* zinc-blende GaAs (space group F-43m), As on Ga's site next to C on As's site, charge 0, C3v symmetry: PBEsol at r2SCAN's lattice bond length C-As (at the defect, 64-site cell, one k-point) 2.058 Å